1. Li2Mg2P3O9N (P2_13), P vacancy (V_P), in equilibrium with the phases into which the crystal would decompose: r2SCAN with HSE06 band edges defect formation energy of the +1 charge state for E_F at the valence band edge 7.52 eV, defect formation energy of the 0 charge state for E_F at the valence band edge 11.24 eV, defect formation energy of the -2 charge state for E_F at the valence band edge 17.03 eV, defect formation energy of the -3 charge state for E_F at the valence band edge 21.14 eV